First-principles data

Calculations on Mo₂AuS₄Br [No. 26] with r2SCAN+rVV10 yield a bulk modulus B of 40 GPa.
With r²SCAN, we obtain for RuAgF₇ [No. 5] an enthalpy of formation of -1.72 eV/atom.
Calculations on ordered Rb₀.₅K₁.₅PtC₂ [No. 164] with r2SCAN+rVV10 yield a shear elastic modulus of 20 GPa and a modulus of elasticity of 51 GPa.
With r2SCAN+U+rVV10, we obtain for WIF₂ [No. 63] a calculated density of 5.76 g/cm³ and a decomposition energy (negative if stable) of 153 meV/atom.